DFT results

Task: estimate the HSE06 result for an interstitial Ag atom (Ag_i) in cubic SrTiO3 [Pm-3m, #221].
Answer: nearest-neighbour Ag–O distance, charge state +3 1.96 Å, nearest-neighbour Ag–O distance, charge state +2 2.08 Å and nearest-neighbour Ag–O distance, charge state +1 2.18 Å